{"compound": "low-density non-crystalline InGaZnO4 (mass density 5.53 g/cm³)", "system": "In atom (bonded to 6 O; to 5 O without the defect; 3.28 Å from the defect) at interstitial H (charge +1; as a hydroxyl; nearest metals Ga at 2.3 Å, In at 2.8 Å, In at 2.9 Å, In at 3.2 Å and In at 3.3 Å)", "method": "r2SCAN meta-GGA", "remark": "not checked against measurements; a learned potential made the glass; without the cell's charged background, about 0.2 eV higher per unit of positive charge; with the core hole its sign may differ", "initial-state In 1s binding-energy shift (relative to its element's mean in the defect-free film) [eV]": 0.01, "initial-state In 1s binding-energy shift (relative to the same atom without the defect) [eV]": 0.07}
{"compound": "hydroxylated m-ZrO2(-111) surface (4.5 bridging OH/nm²)", "system": "reaction O-[C4H12NSi]* + MoO2Cl2 → O-MoOCl2(O[C4H12NSi])* at a full inhibitor layer of bis(dimethylamino)dimethylsilane (bound by SiMe2(NMe2)2 + H* → SiC4H12N* + C2H7N; 2.3 per nm²), 1.33 nm² cell", "method": "r2SCAN+rVV10", "remark": "the reference layer relaxed to a lower form", "reacting Si-O distance at the transition state (shorter of two) [Å]": 1.79, "reacting Si-O distance at the transition state (longer of two) [Å]": 1.94, "reacting Mo-O distance at the transition state [Å]": 2.00}
{"compound": "amorphous Ta2O5 with 4.7 OH per 100 Å² of surface", "system": "reaction C4H12NOSi* + H* → C4H13NOSi at a full inhibitor layer of bis(dimethylamino)dimethylsilane (bound by SiMe2(NMe2)2 + H* → SiC4H12N* + C2H7N; 3.1 per nm²), 1.27 nm² cell", "method": "transition-state theory on optB88-vdW//r2SCAN+rVV10", "remark": "r2SCAN+rVV10 missed its lab check on layers' densities and losses; one patch of a glass that a learned potential made; the slab has a lower form", "Arrhenius activation energy of the forward reaction (250 °C) [eV]": 0.49, "log10 of the rate constant of the forward reaction in s⁻¹ (250 °C)": 8.4, "log10 of the reverse rate constant in s⁻¹ (250 °C)": 12.7, "Arrhenius activation energy of desorption of the gaseous product (250 °C) [eV]": 1.62, "log10 of the rate constant of desorption of the gaseous product in s⁻¹ (250 °C)": 4.2}
{"compound": "gas-phase reaction SO2Cl2 → SOCl2 + O", "method": "a collision-limit estimate on ωB97M-V//PBE0-D3(BJ)", "remark": "not checked against measurements", "log10 of an upper bound on the high-pressure rate constant in s⁻¹ (200 °C)": -24.8, "log10 of an upper bound on the high-pressure rate constant in s⁻¹ (300 °C)": -17.3, "log10 of an upper bound on the high-pressure rate constant in s⁻¹ (400 °C)": -12.0}
{"compound": "the reaction H2O* → OH* + H* on Mo(110) precovered with 10.7 F per nm²", "system": "1.12 nm² cell", "method": "harmonic transition-state theory on r2SCAN+rVV10//rev-vdW-DF2", "remark": "the same calculation in rev-vdW-DF2 missed its lab check on clean surfaces' barriers; the layer has a lower arrangement that the search missed; the barrier may be too high, as the path starts above the reactants' lowest state", "log10 of the forward rate constant in s⁻¹ (200 °C)": 5.2, "log10 of the forward rate constant in s⁻¹ (300 °C)": 6.6, "log10 of the forward rate constant in s⁻¹ (400 °C)": 7.6, "log10 of the backward rate constant in s⁻¹ (300 °C, per site at unit coverages)": -3.4}
{"compound": "polar orthorhombic (Pca21) ZrO2 with Sn on 12.5% of the cation sites", "system": "stress-free, one quasi-random Zr28Sn4O64 cell, uniform polarization reversal with oxygen crossing the cation planes, through Pbcm", "method": "r2SCAN meta-GGA", "remark": "the same calculation in r2SCAN+rVV10 missed its lab check; real films switch at far lower fields", "intrinsic coercive field from the path's steepest slope (forward) [MV/cm]": 13.6, "intrinsic coercive field from the path's steepest slope (backward) [MV/cm]": 13.7}
{"compound": "isolated neutral Ga–Sr diatomic system", "system": "lowest electronic state found, head-on collision, by centre-of-mass energy", "method": "scalar-relativistic r2SCAN", "remark": "not checked against measurements", "distance of closest approach (at 1 eV) [Å]": 2.218, "distance of closest approach (at 3 eV) [Å]": 2.016, "distance of closest approach (at 10 eV) [Å]": 1.700, "distance of closest approach (at 30 eV) [Å]": 1.390, "distance of closest approach (at 100 eV) [Å]": 1.079, "distance of closest approach (at 300 eV) [Å]": 0.827}
{"compound": "dissociative electron attachment to gas-phase MoO2Cl2(AsH3) yielding Cl⁻ and MoO2Cl(AsH3)", "method": "B2GP-PLYP-D3(BJ)//ωB97X-D3(BJ)", "remark": "not checked against measurements", "thermochemical threshold energy at 0 K [eV]": 0.08}
{"compound": "reaction in which Br2 in water oxidizes the gallium–antimony bond of the GaSb model cluster Ga(OH)2(H2O)-SbH2", "system": "3 further explicit waters, etchant at 1 mol/L", "method": "r2SCAN-D4/SMD//B3LYP-D4", "remark": "this method missed its lab check; includes the metal's uptake of water; the metal may hold too few waters", "Gibbs energy of the reactant complex relative to the separated reactants (25 °C) [kJ/mol]": -19.3, "Gibbs energy of the product complex relative to the separated reactants (25 °C) [kJ/mol]": -272.1}
{"compound": "amorphous multicomponent oxide with In, Ga and Zn cations in a mole ratio of 5:1:6", "system": "O atom (bonded to 2 In and 2 Zn; 2.86 Å from the defect) at an O vacancy (charge +2; the missing O was bonded to 4 In; nearest metals In at 1.7 Å, In at 2.1 Å, In at 2.3 Å, In at 2.5 Å and Zn at 3.2 Å)", "method": "LAK on r2SCAN geometries", "remark": "such values missed their lab check; a learned potential made the glass; includes a lasting rearrangement of the glass", "quadrupole coupling C_Q of ¹⁷O [MHz]": 1.96}
{"compound": "cyclo[CH(Si)CHCHCHCH]* on Co/Si-terminated CoSi2(110)", "method": "rev-vdW-DF2", "net Bader charge on the adsorbate [e]": 0.17, "work function change on adsorption (one adsorbate per 1.21 nm²) [eV]": -0.55, "highest harmonic wavenumber of the adsorbate [cm-1]": 3141}
{"compound": "gas-phase reaction CH3CHCHCCH → CH2CHCHCCH + H", "method": "CCSD(T)//PBE0-D3(BJ)", "reaction enthalpy at 298 K [kJ/mol]": 350.7}
{"compound": "aqueous [Cu(C2H4NO2)(H2O)]", "system": "distorted T-shaped, singlet, ligand bound by 1 amine N and 1 carboxyl O; ligand, in any protonation state: glycinate", "method": "ωB97M-V/SMD//B3LYP-D4 with no outer waters", "HOMO energy [eV]": -8.419, "LUMO energy (may be a diffuse state) [eV]": 0.624, "continuum solvation energy [kJ/mol]": -157.5, "dipole moment [D]": 15.27}
{"compound": "ZnF2(110) with an extra ZnF2 formula unit", "system": "reaction Zn(CH3)2* → Zn(CH3)2(g) at the added Zn atom (originally bonded to 5 F), 1.65 nm² cell", "method": "HSE06-D3(BJ)//r2SCAN+rVV10", "remark": "not checked against measurements; a state may be metastable", "desorption energy of the etch product [eV]": 0.82}
{"compound": "gaseous MoCl(NH2)⁻", "system": "sextet, anion of: amidochloromolybdenum", "method": "ωB97X-D3(BJ)", "remark": "a ground state's spin is unsure", "Hirshfeld charge on the Mo atom [e]": -0.01, "Hirshfeld charge on the Cl atom [e]": -0.55, "Hirshfeld charge on the amido ligand [e]": -0.44, "Hirshfeld spin population on the Mo atom": 4.68, "Hirshfeld spin population on the Cl atom": 0.15, "Hirshfeld spin population on the amido ligand": 0.17}
{"compound": "OH-terminated α-cristobalite SiO2(101), 4.9 single SiOH/nm²", "system": "reaction O-Sn(NMe2)3* + NH3 → O-Sn(NH2)(NMe2)2* + HNMe2 (co-reactant's ligand exchange; following O-H* + Sn(NMe2)4 → O-Sn(NMe2)3* + HNMe2; the grafted Sn is bonded to one O of the surface), 1.63 nm² cell", "method": "r2SCAN+rVV10", "remark": "not checked against measurements", "adsorption energy before reaction (negative if bound) [eV]": -0.75, "reaction energy (from the separated reactants to the separated products) [eV]": 0.01, "reaction energy (from the separated reactants to the separated products, at the best site found) [eV]": -0.07, "reaction energy (from the separated reactants to the adsorbed products, before desorption) [eV]": -0.91, "desorption energy of the gaseous product [eV]": 0.93}